Task: estimate the optB86b-vdW result for trigonal Ag3Mg4Rh2 (P-3m1, No. 164).
Answer: density of states within about 0.2 eV of the Fermi energy 0.320 states/eV per atom

Task: estimate the r²SCAN result for a hexagonal GaPtSr(11-20) slab (P-6m2, No. 187) (6.5-Å-thick slab) (remark: doubtful).
Answer: density of states within about 0.2 eV of the Fermi energy 0.535 states/eV per atom

Q: What does HSE12+SOC give for tetragonal BaCuSi (P4/nmm, No. 129)?
A: The density of states within about 0.2 eV of the Fermi energy is 0.387 states/eV per atom.

Task: estimate the LDA result for hexagonal HfSnZr (P-62m, No. 189).
Answer: density of states within about 0.2 eV of the Fermi energy 0.538 states/eV per atom

Q: What does GGA-PBEsol give for a hexagonal BaSi2(10-11) slab (P6/mmm, No. 191) (8.7-Å-thick slab)?
A: The density of states within about 0.2 eV of the Fermi energy is 0.436 states/eV per atom.

Q: What does r²SCAN give for monoclinic AlInPSb (P21/m, No. 11)?
A: The density of states within about 0.2 eV of the Fermi energy is 0.290 states/eV per atom.

Task: estimate the GGA-PBEsol result for hexagonal AlCuZr (P-62m, No. 189).
Answer: density of states within about 0.2 eV of the Fermi energy 0.439 states/eV per atom, shear modulus (VRH average) 73.95 GPa, VRH-averaged elastic modulus E 187.2 GPa, second-order elastic constant C11 215.2 GPa, second-order elastic constant C12 81.86 GPa and second-order elastic constant C13 103.7 GPa

Q: What does HSEsol give for the (10-10) surface of SrMgAl4 (P6/mmm) (8.0 Å film) (remark: doubtful)?
A: The density of states within about 0.2 eV of the Fermi energy is 0.416 states/eV per atom.

Q: What does GGA-PBEsol give for the (11-20) surface of Rh2Zn4GeSi (P-6m2) (4.1 Å film)?
A: The density of states within about 0.2 eV of the Fermi energy is 0.645 states/eV per atom.

Task: estimate the HSE06 result for a hexagonal V2W(10-10) slab (P63/mmc, No. 194) (12.7-Å-thick slab).
Answer: density of states within about 0.2 eV of the Fermi energy 0.599 states/eV per atom

Task: estimate the HSE06 result for a trigonal AgAuCuIn(11-20) slab (P3m1, No. 156) (8.9-Å-thick slab) (remark: doubtful).
Answer: density of states within about 0.2 eV of the Fermi energy 0.305 states/eV per atom

Q: What does MS-PBEl give for a tetragonal Si3VW4(100) slab (I4/mcm, No. 140) (9.6-Å-thick slab)?
A: The density of states within about 0.2 eV of the Fermi energy is 0.686 states/eV per atom.

Q: What does GGA-PBEsol give for a (100) surface slab of In8Se (roughly 11 angstroms thick)?
A: The density of states within about 0.2 eV of the Fermi energy is 0.444 states/eV per atom.

Q: What does GGA-PBEsol give for a tetragonal Co2NbSc(110) slab (P4/mmm, No. 123) (8.6-Å-thick slab)?
A: The density of states within about 0.2 eV of the Fermi energy is 0.942 states/eV per atom, the spin polarization around the Fermi energy is 0.03 % and the highest spin moment of any atom is 0.149 μ_B.

Q: What does HSE06 give for the (110) surface of TiNb2Ru3 (P4/mmm) (6.4 Å film)?
A: The density of states within about 0.2 eV of the Fermi energy is 0.533 states/eV per atom.

Q: What does r²SCAN give for a monoclinic CuLaPdSn2(010) slab (P21/m, No. 11) (11.1-Å-thick slab)?
A: The density of states within about 0.2 eV of the Fermi energy is 0.517 states/eV per atom.